DFT results

1. pristine copper (100) substrate, Cl atom (bonded to Si, and to Cu of the surface) of intact adsorbed SiMe3Cl, adsorbed at an areal density of 0.99/nm²: r2SCAN ΔSCF on r2SCAN+rVV10 geometries (remark: its lab check passed, but had no case like this) core-level Cl 2p3/2 binding energy (from the Fermi level, calibrated to one measured line) 199.94 eV
2. orthorhombic-phase (100) Hf0.5Zr0.5O2 on top of a-SiO2, O atom (bonded to 2 Hf at 2.08 to 2.22 Å and 1 Zr at 2.11 Å; 4.0 Å from the defect's centre; 4.6 Å into the orthorhombic Hf0.5Zr0.5O2 from the interface) at interstitial H (charge -1; 4.2 Å into the orthorhombic Hf0.5Zr0.5O2 from the interface) in a stack: PBEsol ΔSCF on HSE06 geometries (remark: atoms' shifts narrowly missed their lab check; one small model of the interface; the alloy is an ordered stand-in) core-level O 1s binding-energy shift (relative to the same atom without the defect) -0.18 eV, initial-state part of the O 1s shift (relative to the same atom without the defect) -0.18 eV, final-state (screening) part of the O 1s shift (relative to the same atom without the defect) 0.00 eV
3. rearranged form of bare monoclinic HfO2(001), then modified (added HCl: 5.7 per nm²), recoil ejection of HfCl from the surface, HfCl kicked collectively along the outward normal, 5 Hf–O + 1 Hf–Cl bonds to the surface, Hf depth 2.21 Å below the top atom, cell area 1.06 nm², 0 K: r2SCAN meta-GGA (remark: not checked against measurements) frozen-atom removal energy (to take neutral HfCl far away with every atom frozen) 20.43 eV
4. HfO2:(Al,P) in the polar Pca2₁ phase, on 3.12% and 3.12% of cation sites respectively, 0 GPa, Hf30AlPO64 quasirandom supercell, single configuration: r2SCAN meta-GGA (remark: not checked against measurements; a more distorted form of the stress-free polar phase is lower) mean optical permittivity 4.60
5. one N atom on free-standing graphene with a divacancy whose 4 rim atoms each carry one H, at the top of the permeation barrier: r2SCAN+rVV10 deformation energy of the sheet 1.61 eV, net spin moment 1 μB
6. β-Ga2O3 (C2/m), Ca on Ga's site next to Hf on Ga's site, charge +1, spin 1/2, on the Ga site with 6 O at a mean 2.00 Å and the Ga site with 6 O at a mean 2.00 Å, about C1 symmetry, nucleus: O with 3 Ga at 1.86 to 1.95 Å, 2.75 Å from the atom with the most spin: HSE06 hybrid DFT isotropic ¹⁷O hyperfine coupling a -8.83 MHz, axial ¹⁷O hyperfine coupling b (A∥ = a + 2b) -7.89 MHz, quadrupole coupling eQVzz/h of ¹⁷O 6.72 MHz, field-gradient asymmetry η 0.14, net spin on the atom (in its Voronoi cell) 0.042 electrons, net s spin on the atom (in its PAW sphere) 0.001 electrons
7. α-cristobalite SiO2(101) with 4.9 single silanols per nm², band of the O-H stretch of weakly hydrogen-bonded OH bonded to Si (one mode per cell) at the reacting site after the step O-H* + Hf(MeCp)2Me(OMe) → O-Hf(MeCp)2Me* + MeOH, 1.6 nm² cell: r2SCAN+rVV10 (remark: the product may have lower forms) mean length of the stretching bonds 0.966 Å, Cartesian force constant between the bond's two atoms (along the bond) 48.0 eV/Å², hydrogen-bond length from H to O 2.44 Å
8. ScAl (Pm-3m, #221), vacancy-mediated manganese diffusion, Sc-site substitutional–vacancy pair, vacancy also on the Sc site: r2SCAN meta-GGA Bader charge of Mn (at the transition state) -0.20 e, magnetic moment of Mn (at the transition state) 3.72 μB, relaxation volume (at the transition state) -9.5 Å³, shortest Mn-Al distance (at the transition state) 2.73 Å, shortest Mn-Sc distance (at the transition state) 3.14 Å
9. anatase-phase TiO2(001) slab, bare at the start, after O → 2 Cl replacement at 3.1 O sites per nm², 1.28 nm^2 surface supercell: r2SCAN+rVV10 (remark: a rebuilt layer, which a real surface needn't reach; the starting surface has a lower form) mean Bader charge before the modification (surface Ti bonded to 1 Cl of the added atoms) 2.31 e, mean Bader charge after the modification (surface Ti bonded to 1 Cl of the added atoms) 2.30 e, mean length of the intact back bonds to O before the modification (surface Ti bonded to 1 Cl of the added atoms) 1.928 Å, mean length of the intact back bonds to O after the modification (surface Ti bonded to 1 Cl of the added atoms) 1.916 Å
10. wurtzite GaN (P63mc), In on Ga's site next to a vacancy of Ga, net spin 1 μB at charge -2 and 0 μB at charge -3: r2SCAN meta-GGA mass-weighted displacement ΔQ between the charge states (-2/-3) 1.43 amu^½ Å, largest displacement of an atom between the charge states (-2/-3) 0.08 Å
11. bare AlN(10-10), band of the antisymmetric C-H stretch of CH3 bonded to N (the highest in wavenumber of 3 such; one mode per cell) at the reacting site after the step Hf(NMe2)4 → Hf(NMe2)3* + NMe2*, 0.9 nm² cell: r2SCAN+rVV10 (remark: the product may have lower forms) harmonic wavenumber 3107 cm-1, anharmonic wavenumber (Morse estimate) 2975 cm-1, harmonic wavenumber with D in place of H 2300 cm-1
12. Au (Fm-3m, #225), rhodium on a lattice site (Rh(Au)): r2SCAN meta-GGA Bader charge of Rh 0.15 e, magnetic moment of Rh 0 μB, relaxation volume -3.7 Å³, shortest Rh-Au distance 2.88 Å
13. AlH3I(ads) → AlH3(ads) + I(ads) on Al-terminated D023-ZrAl3(110): rev-vdW-DF2 (remark: this method puts whole depositions too far uphill) reaction energy (each species adsorbed separately) -0.34 eV
14. Ge vacancy near the SiO2/Si0.5Ge0.5(001) interface (Si0.5Ge0.5 strained to Si), 6.2 Å deep in Si0.5Ge0.5 from interface 2, site coordinated by 2 Ge and 2 Si: HSE06 hybrid DFT (remark: one site in one model; not converged with the cell's size; this method missed its lab check) vertical level above valence band of Si0.5Ge0.5 (charge 0 to -1) 0.36 eV, relaxation energy after the vertical transition (charge 0 to -1) 0.17 eV, vertical level above valence band of Si0.5Ge0.5 (charge -1 to 0) 0.02 eV, relaxation energy after the vertical transition (charge -1 to 0) 0.17 eV, mass-weighted displacement ΔQ between the charge states (0/-1) 2.5 amu^½ Å
15. polar orthorhombic (Pca21) Hf0.75Zr0.25O2 with Si on 6.25% of the cation sites, 0 GPa, Hf23Zr7Si2O64 quasirandom supercell, single configuration: r2SCAN+rVV10 effective coordination number of O 3.1, mean bond length of O 2.082 Å
16. BAs (F-43m, #216), one-dimensional strain normal to (110), laterally clamped: RPBE true tensile stress (at 1.2% tensile strain) 3.45 GPa, true tensile stress (at 3% tensile strain) 8.09 GPa, true tensile stress (at 6% tensile strain) 14.7 GPa, true tensile stress (at 9% tensile strain) 19.8 GPa, true tensile stress (at 12% tensile strain) 23.7 GPa, true tensile stress (at 15% tensile strain) 26.5 GPa